Computed values

Compound & Symmetry & Theory & Remark & Result & measured \\
\hline
praseodymium indate perovskite & - & HSE06 & 4f levels left out & theoretical minimum vertical gap between the valence and conduction bands 4.21 eV & - \\
Nb3Ta(110) slab & No. 225 & BEEF-vdW, on RPBE's structures & - & O adsorption energy (BEEF-vdW) -2.41 eV & - \\
rock-salt magnesium sulfide & - & r2SCAN+rVV10 & - & ρ 2.69 g cm⁻³; E_hull (compound itself excluded from the hull) -847 meV per atom; crystal binding energy relative to isolated atoms 4.14 eV per atom & density = 2.68 g/cm³ (pycnometry), cohesive energy = 739 kJ/mol (heats of formation) \\
YAl7N8 & Cm & r2SCAN & - & ρ 3.59 g cm⁻³; E_hull (compound itself excluded from the hull) 154 meV per atom; crystal binding energy relative to isolated atoms 5.75 eV per atom & - \\